We ran PBEsol on HSE06 geometries on the Cd_Ga–Cd_Ga complex in gallium phosphide (GaP) (charge -1, spin 1/2, about C2v symmetry, nucleus: P with 2 Ga at 2.30 Å and 2 Cd at 2.52 Å, with the most spin) (remark: the isotropic part lacks core polarization; in a test radical the isotropic part was over 25% off the all-electron value) and found that its A_iso(³¹P) is 55.1 MHz and its ³¹P anisotropic hyperfine coupling constant b (A∥ = a + 2b) is 83.3 MHz.